compound  symmetry  system  method  result  expt.
ordered Cd0.375Zn0.625S0.75Te0.25  P3m1, no. 156  -  HSE06  theoretical smallest direct gap 1.166 eV  -
silver tetrachloroaurate  C2/m, no. 12  +4.5% uniaxial deformation along [001], cell otherwise fixed  r²SCAN+D3(BJ)  theoretical smallest direct gap 1.024 eV  -
C8H7NO2  P2_1, no. 4  under 0.5 GPa pressure  evGW0@r²SCAN  theoretical smallest direct gap 4.920 eV  -
C4H6O2Te2  P-1  -  rVV10  theoretical smallest direct gap 0.933 eV  -
SnPbGe4Si10  Amm2, no. 38  (010)-plane biaxial strain: +0.75%  HSE06  theoretical smallest direct gap 0.967 eV  -
ordered Ti0.25Zr0.75S0.25Se1.75  P3m1, no. 156  (0001)-plane biaxial strain: +1.2%  HSEsol  theoretical smallest direct gap 0.898 eV  -
wolframite-type scandium orthotantalate  P2/c, no. 13  uniaxially strained by +1.2% along [010]  GW (G₀W₀@HSE06)  theoretical smallest direct gap 6.468 eV  -
Al7As5Sb2  R3m  -  HSE06  theoretical smallest direct gap 1.352 eV  -
B5PAs3Sb  R3m  -  LDA  theoretical smallest direct gap 1.607 eV  -
perovskite potassium zinc trifluoride  Pm-3m, no. 221  (110)-plane biaxial strain: +1.2%  HSE06@PBE  theoretical smallest direct gap 7.674 eV  -
GeF4  C2/c  -  HSE06+D3  theoretical smallest direct gap 8.344 eV  -
octafluoronaphthalene (C10F8)  -  under 1 GPa pressure  r²SCAN+D3(BJ)  theoretical smallest direct gap 3.228 eV  -
ordered AgTlS1.5Te0.25Se0.25  P1, no. 1  -  HSE06  theoretical smallest direct gap 0.290 eV  -
RaAs2O6  P-31m, no. 162  -  SOGGA  theoretical smallest direct gap 3.602 eV  -
Ga3In4As4Sb3  R3m  at 6 GPa  HSE06  theoretical smallest direct gap 0.933 eV  -
TlCu2InCl6  R-3, no. 148  -  evGW0@PBEsol  theoretical smallest direct gap 3.306 eV  -
zinc-blende cadmium monosulfide  F-43m, no. 216  +3% uniaxial deformation along [110], cell otherwise fixed  mBJ  theoretical smallest direct gap 2.487 eV  unstrained CdS (zincblende, F-43m): band gap 2.53 eV (0 K, direct)
ordered BaTe0.5Se0.5S  Pm, no. 6  -  HSE06+D3(BJ)  theoretical smallest direct gap 1.223 eV  -
C7H4BrNO  P2_1, no. 4  under 4 GPa pressure  evGW0@r²SCAN  theoretical smallest direct gap 4.863 eV  -
Cd2SnPbP3Sb  P1  -  HSE06  theoretical smallest direct gap 0.266 eV  -
InSiTe3  C2/m, no. 12  -  HSE06+D3(BJ)  theoretical smallest direct gap 1.198 eV  -
Rb2SnH5F  I4mm, no. 107  uniaxially strained by +1.5% along [100]  PBEsol+D3(BJ)  theoretical smallest direct gap 2.060 eV  -
B6As5Sb  Pm, no. 6  under biaxial strain of -3% in the (100) plane, other dimensions fixed  HSE06  theoretical smallest direct gap 1.560 eV; orientationally averaged effective hole mass (harmonic average) 0.238 m_e; strain energy 31.98 meV/atom; ⟨σ∥⟩ (tension positive) -12.68 GPa  -
Ag2HgSnSTe3  Cm, no. 8  (010)-plane biaxial strain: +0.8%  PBEsol0  theoretical smallest direct gap 0.940 eV  -